Computed values

Formula  Space group  Case  Functional  Electron mobility from full matrix elements [cm²/(V s)]
GaS  No. 160  carriers: electrons  full matrix elements in PBEsol, on HSE06's bands  130
BeCd4Te5  No. 82  -  full matrix elements in PBEsol, on HSE06's bands  1000
BeGeN2  P-4m2  carriers: electrons  full matrix elements in PBEsol, on HSE06's bands  690
NaSiB3  Pnma  carriers: electrons  full matrix elements in PBEsol, on HSE06's bands  94